Computed values

crystal; space group; case; experiment; method; remark; result
ordered Hf0.5Ti0.5O2; No. 26; neutral O interstitial, 24-atom host supercell, chemical potentials taken from the elemental phases; -; r2SCAN+rVV10; doubtful: it includes the strain energy of another functional's geometry; E_f 0.58 eV
CeNi2SiGe; No. 107; -; -; SevenNet-l3i5 (machine-learned potential); -; bulk modulus B 123 GPa
Zn6SSe5; No. 156; P substitutional on S, site fraction 1/4; -; DFT-PBEsol; doubtful; "total spin magnetic moment of the cell 0.324 Bohr magnetons; maximum local spin moment 0.044 Bohr magnetons"
W2MoGeSi5; No. 8; -; -; DFT-PBEsol; -; average volume per atom 13.6 Å³ per atom
MoPt; -; film with its surfaces parallel to the (100) planes, ~11 Å thick ({0001} of the parent hexagonal lattice); -; BLYP; -; average DOS within approximately ±0.2 eV of the Fermi level 1.006 states/eV per atom
Ir3SnO8; No. 10; neutral H in an interstitial position, 24-atom host supercell, chemical potentials taken from the elemental phases; -; MACE-MPA-0 (machine-learned potential); -; E_f -0.24 eV
Ge3SnSi2N8; Pm; -; -; optB86b-vdW; doubtful: it includes the strain energy of another functional's geometry; mixing enthalpy with respect to P-6 Ge3Si3N8 and P-6 Ge3Sn3N8 58.79 meV per atom
15R-zinc(II) sulfide(11-20) surface; -; slab thickness = 7.6 Å; bulk ZnS (phase not stated): band gap 3.68 eV (300 K, direct); HSE06+D4; -; theoretical band-gap energy 3.85 eV